Cu₂ZnSi in R3m; r²SCAN; 3d-projected local density of states at the Fermi level per eV per copper atom 0.073; 3d-projected local density of states at the Fermi level per eV per zinc atom 0.006; 3p-projected local density of states at the Fermi level per eV per silicon atom 0.21
Sr₅Sb₄ in Cmce; HSE; theoretical min. direct gap 0.98 eV; theoretical E_gap with SO coupling 0.55 eV; theoretical direct gap Eg,dir with spin-orbit coupling included 0.88 eV